Computed values

Q: What does DFT-PBEsol give for Co3Sc2Ge5 in Cmc2_1?
A: The calculated band gap is 0.00 eV.

Task: estimate the r²SCANh result for Ag2SnTe2Se in Cmc21.
Answer: calculated band gap 0.64 eV

Task: estimate the DD-r²SCANH with spin-orbit coupling result for AlGaBaSe4 in P4/nbm.
Answer: calculated band gap 3.73 eV

Q: What does r²SCAN+rVV10 give for K2AgVS4 in Fddd?
A: The calculated band gap is 1.53 eV.